Computed values

Q: What does RPBE//rev-vdW-DF2 give for the reaction CH3CH2CH2N(CH3)CH3* → CH3CHCH2N(CH3)CH3* + H* on Ni/Si-terminated NiSi(111) (remark: not checked against measurements)?
A: The energy of reaction with all species adsorbed separately is -0.36 eV.

Q: What does LDA give for wurtzite AlN with silicon substituted on 6.25% of cation sites and a compensating cation-vacancy concentration of 2.08% of cation sites (stress-free, one quasi-random Al44Si3N48 cell, single domain) (remark: not checked against measurements)?
A: The piezoelectric modulus e$_{33}$ is 1.66 C m⁻², the piezoelectric modulus e$_{31}$ is -0.65 C m⁻², the piezoelectric modulus e$_{15}$ is -0.37 C m⁻² and the e31,f is -1.15 C m⁻².

Q: What does HSE06 on r2SCAN geometries give for an In atom (neighbours O at 2.07, 2.10, 2.16, 2.21, 2.41 and 2.47 Å; nearest metal Ga at 2.88 Å; 4.02 Å from the defect) at an O vacancy (charge +1; the missing O was bonded to 1 In and 2 Ga; nearest metals Ga at 1.7 Å, In at 2.1 Å, Ga at 2.5 Å, In at 3.1 Å and Ga at 3.6 Å) in amorphous InGaO_x (In/Ga = 1/2) (remark: a learned potential made the glass; this form is never the stable one in HSE06)?
A: The l = 0 component of the spin population in the atom's PAW augmentation sphere is 0.004 electrons, the p-orbital spin population in the atom's PAW sphere is 0.001 electrons and the d-projected spin population within the atomic PAW sphere is 0.000 electrons.

Q: What does r2SCAN+rVV10 give for wurtzite GaN with Zn on 8.33% of the cation sites and Ge on 8.33% of the cation sites (stress-free, one quasi-random Ga40Zn4Ge4N48 cell)?
A: The ρ is 6.124 g/cm³, the effective polar phonon wavenumber perpendicular to c is 544 cm⁻¹ and the effective polar phonon frequency along the c axis is 519 cm⁻¹.

Task: estimate the HSE06 on r2SCAN geometries result for SnO$_2$:Pb (P42/mnm, 4.17% of the Sn sublattice, [Pb] = 1.1×10²¹ cm⁻³) (periodic array of neutral dopants, at the undoped r2SCAN lattice, no spin-orbit coupling) (remark: not checked against measurements).
Answer: host-band free-carrier density normalised to the dopant density 0.00, calculated band gap of the pristine host 2.828 eV and calculated lowest unoccupied minus highest occupied band energy in the doped supercell over the k-point set 2.717 eV

Task: estimate the r2SCAN result for CaF2 [Fm-3m] (fluorite-type structure, in tension along [100], other stresses relaxed) (remark: on a k-mesh that may miss the band edges; past the first instability in r2SCAN).
Answer: calculated bandgap under a tensile strain of 57.5% 2.26 eV and calculated bandgap under a tensile strain of 60% 2.08 eV

Q: What does r2SCAN give for cleavage along the (01$\bar{1}$2) plane of Al2 O3 [R$\bar{3}$c] (corundum-type structure, cut between atomic planes 1.35 Å apart, with O outermost on both sides)?
A: The rigid-body separation energy E$_{sep}$ at a crack opening of 1.05 Å is 3.495 J/m², the rigid-body separation energy E$_{sep}$ at a crack opening of 1.4 Å is 4.142 J/m², the rigid-body separation energy E$_{sep}$ at a crack opening of 1.9 Å is 4.627 J/m², the rigid-body separation energy E$_{sep}$ at a crack opening of 2.6 Å is 4.897 J/m², the rigid-body separation energy E$_{sep}$ at a crack opening of 3.6 Å is 5.001 J/m² and the decohesion energy for complete rigid separation is 5.020 J/m².

Q: What does PBEsol + non-self-consistent spin-orbit coupling on rescaled r2SCAN geometries give for a free-standing 1.12 nm thick (10-10) film of MoP [P-6m2] (8 atomic layers, unlike faces with the top one P-terminated, with 9.7 N atoms/nm² adsorbed in an ordered layer on the top face, 300 K, current along [1-210]) (remark: not checked against measurements)?
A: The G$_{ball}$/W is 8.29 G₀/nm, the area-normalized ballistic conductance is 0.577 ×10¹⁵ S/m², the conductance per unit cross section relative to bulk in the ballistic limit is 0.920, the conductivity ratio σ/σ$_{bulk}$ assuming equal, constant relaxation times is 0.719 and the ballistic conductance normalized to the clean-film value in the same crystallographic direction is 1.03.

Task: estimate the r2SCAN+rVV10//rev-vdW-DF2 result for BF$_3$ on W(110) (remark: the same calculation in rev-vdW-DF2 missed its lab check).
Answer: E$_{ads}$ (negative if bound) -0.93 eV and ΔE$_f$ (vs. HF(g), BH$_3$(g), H$_2$(g)) -5.23 eV

Task: estimate the HSE06-D3(BJ)//r2SCAN+rVV10 result for the reaction HfCl4 → HfCl3* + Cl* at a full inhibitor layer of butanethiol (bound by BuSH + OH* → C4H9S* + H2O; 3.3 per nm²), less one molecule per cell, on a-HfO$_2$ with an OH site density of 6.7 sites/nm² (1.19 nm² cell) (remark: not checked against measurements; one patch of a glass that a learned potential made).
Answer: energy of the transition state with respect to the separated reactants -1.22 eV, activation barrier from the adsorbed state 0.71 eV, shift of the transition-state energy by the inhibitor, inhibited less uninhibited surface, each at its best site 1.15 eV and reaction energy from the separated reactants to the adsorbed products -1.48 eV

Task: estimate the PBEsol ΔSCF on HSE06 geometries result for a Si atom (bonded to 2 O at 1.61 to 1.82 Å and 2 N at 1.71 to 1.73 Å; 2.4 Å from the defect's centre; 1.6 Å into the amorphous SiO2 from the interface at the Si face (0001) of 4H-SiC) at an O vacancy (charge +2; 3.0 Å into the amorphous SiO2 from the interface at the Si face (0001) of 4H-SiC) in a stack of nitrided 4H-SiC/SiO$_2$ stack with (0001) and (000-1) interfaces (remark: atoms' shifts narrowly missed their lab check; one small model of the interface; the frozen core made Si's shifts 12% too large in test molecules).
Answer: XPS binding-energy shift of Si 2p from the same atom's defect-free value 1.78 eV, Si 2p ΔBE, initial-state part (with defect minus without, same atom) 1.97 eV and final-state term of ΔE$_B$(Si 2p) relative to the same atom in the defect-free model -0.19 eV

Q: What does r2SCAN ΔSCF give for a nearest-neighbor Ga$_{Zn}$–Li$_{Zn}$ pair in Ga1 In1 O4 Zn1 [P2/m] (Ga and Zn ordered in rows, charge 0, atom: Ga with 5 O at 1.88 to 2.13 Å, part of the defect) (remark: such values missed their lab check, which had only other elements)?
A: The ΔE$_B$(Ga 2p) relative to the perfect crystal is 0.20 eV, the initial-state Ga 2p binding-energy shift with respect to the pristine crystal is 0.18 eV and the final-state relaxation contribution to the Ga 2p BE shift from the perfect-lattice value is 0.02 eV.

Task: estimate the HSE06//r2SCAN+rVV10 result for the removal of one surface atom as SnCl4(g) on hydroxylated rutile SnO2(110), with 4.7 terminal OH and 4.7 bridging OH per nm², after replacing 9.3 OH per nm² by Cl (1.29 nm² cell) (remark: not checked against measurements; an upper bound; sensitive to the slab's thickness).
Answer: lowest removal energy found among the sites, with any ligands supplied by the surface 3.28 eV

Q: What does ωB97M-V/SMD//B3LYP-D4 with 12 explicit outer waters plus a DLPNO-CCSD(T) correction found without them give for the formation of [SnF$_2$(H$_2$O)$_4$]²⁺ from [SnF(H$_2$O)$_5$]³⁺ and F⁻ in aqueous solution with release of H$_2$O (remark: the same calculation in ωB97M-V/SMD missed its lab check; the method's mean absolute error on like measurements is 2.3 log units)?
A: The log10 of the stability constant at 25 °C is 10.5.

Q: What does PBEsol give for a 2-atom Pt cluster on Ru(0001), with a full layer of H in fcc hollows (lowest form found, including any reaction with the surface) (remark: the same calculation in r2SCAN+rVV10 missed its lab check; it reacts with the surface, and a lower structure may well be missing)?
A: The per-atom dissociation energy of the supported cluster into isolated adatoms is 0.71 eV and the energy per atom relative to the bulk metal is 0.87 eV.

Q: What does harmonic transition-state theory on r2SCAN+rVV10//rev-vdW-DF2 give for the fragmentation of Cu(111)-bound SiH$_3$OC(CF$_3$)(CHC(CF$_3$)(O)) into SiH$_3$ and hexafluoroacetylacetonate (hfac) adsorbates (hfac: hexafluoroacetylacetonate) (remark: the same calculation in rev-vdW-DF2 missed its lab check on barriers; it probably has a faster way to split)?
A: The base-10 logarithm of the forward reaction rate constant in s⁻¹ at 200 °C is 6.8, the base-10 logarithm of the forward reaction rate constant in s⁻¹ at 300 °C is 7.8, the base-10 logarithm of the forward reaction rate constant in s⁻¹ at 400 °C is 8.6, the log10 of the reverse rate constant in s⁻¹ at 300 °C, per site at unit coverages is 7.1 and the log10 of the reactive uptake coefficient per gas-surface collision at T = 300 °C is 0.0.